Simulation summary

HSE06 gives Ir2TiGa (Fm-3m) (on the lattice of Ir2ZnGa) a near-Fermi-level density of states (DOS, window half-width ≈ 0.2 eV) of 0.736 states/eV per atom and a Fermi-surface average of vF of 3.631 10⁵ m/s.
PBEsol gives Nb5Ru (P4/mmm, tetragonal) ((001) biaxial strain, ε = -2%) a near-Fermi-level density of states (DOS, window half-width ≈ 0.2 eV) of 0.709 states/eV per atom, a ΔE vs. the undeformed cell of 16.72 meV per atom and a half-trace of the in-plane stress tensor (compression negative) of -7.612 GPa.
LDA predicts that TiPtAu7 (Imm2, orthorhombic) has a near-Fermi-level density of states (DOS, window half-width ≈ 0.2 eV) of 0.670 states/eV per atom.
WC predicts that Ba3CaLa2N4 (Pm, monoclinic) has a near-Fermi-level density of states (DOS, window half-width ≈ 0.2 eV) of 0.335 states/eV per atom.
PBEsol predicts that YSe2 (yttrium diselenide) (C2/m, monoclinic) (fixed ScSe2 cell) has a near-Fermi-level density of states (DOS, window half-width ≈ 0.2 eV) of 0.365 states/eV per atom.
PBEsol gives Mg2Ti4CN (P-3m1, trigonal) (fixed Mg2Zr4CN cell) a near-Fermi-level density of states (DOS, window half-width ≈ 0.2 eV) of 0.902 states/eV per atom.
rev-vdW-DF2 predicts that HfTiTe4 (P2/m, monoclinic) has a near-Fermi-level density of states (DOS, window half-width ≈ 0.2 eV) of 0.395 states/eV per atom.
PBEsol predicts that Co2Ni3Pd3 (P2/m, monoclinic) (under uniaxial strain of +2% in the [010] direction, other dimensions fixed) has a near-Fermi-level density of states (DOS, window half-width ≈ 0.2 eV) of 1.200 states/eV per atom, a spin polarization around the Fermi energy of -71.80 %, a largest on-site spin moment of 1.859 μB, a ΔE vs. the undeformed cell of 4.865 meV per atom and an applied uniaxial stress (σ > 0 for tension) of 6.262 GPa.
r2SCAN predicts that Lu2ZnGe2 (Immm, orthorhombic) (fixed Lu2ZnSi2 cell) has a near-Fermi-level density of states (DOS, window half-width ≈ 0.2 eV) of 0.542 states/eV per atom, a Voigt–Reuss–Hill shear modulus of 65.22 GPa, a polycrystalline Young's modulus (Hill) of 163.5 GPa, a Poisson's ratio (Voigt–Reuss–Hill average) of 0.253, a vL (polycrystal) of 4.461 km s⁻¹ and a transverse acoustic velocity vT in polycrystalline form of 2.564 km s⁻¹.
MS2 gives TiN (titanium(III) nitride) (P-6m2, hexagonal) a near-Fermi-level density of states (DOS, window half-width ≈ 0.2 eV) of 0.530 states/eV per atom, a Fermi-surface average of vF of 2.952 10⁵ m/s, a spin polarization around the Fermi energy of 42.77 % and a largest on-site spin moment of 0.415 μB.
PBEsol gives TaCo6Cu (P4/mmm, tetragonal) (+2% axial strain in the [001] direction) a near-Fermi-level density of states (DOS, window half-width ≈ 0.2 eV) of 1.063 states/eV per atom, a spin polarization around the Fermi energy of -82.45 %, a largest on-site spin moment of 1.690 μB, a ΔE vs. the undeformed cell of 2.552 meV per atom and an applied uniaxial stress (σ > 0 for tension) of 3.694 GPa.
PBEsol predicts that Nb2WMo4 (Fmm2) (at 2 GPa) has a near-Fermi-level density of states (DOS, window half-width ≈ 0.2 eV) of 0.543 states/eV per atom.
LDA predicts that InB4P2As3 (Imm2, orthorhombic) has a near-Fermi-level density of states (DOS, window half-width ≈ 0.2 eV) of 0.109 states/eV per atom.
r2SCAN predicts that Ni2SnCuIn2 (P3m1, trigonal) has a near-Fermi-level density of states (DOS, window half-width ≈ 0.2 eV) of 0.541 states/eV per atom.
SG4 gives ZrTi3Si3Ge (Pm, monoclinic) a near-Fermi-level density of states (DOS, window half-width ≈ 0.2 eV) of 0.369 states/eV per atom.
r2SCAN gives NiCuZn2Se4 (I-42m, tetragonal) a near-Fermi-level density of states (DOS, window half-width ≈ 0.2 eV) of 0.663 states/eV per atom.